According to r2SCANh, Ga₂₄GeSi₅O₄₈ (P2/m) has an atomic volume of 10 Å3/atom.
According to RPBE, a Ta₂Be₁₇(0001) slab (R-3m) has a H adsorption energy (RPBE) of -0.66 eV, a S adsorption energy (RPBE) of -2.84 eV and a RPBE adsorption energy of H relative to that of S of 2.18 eV.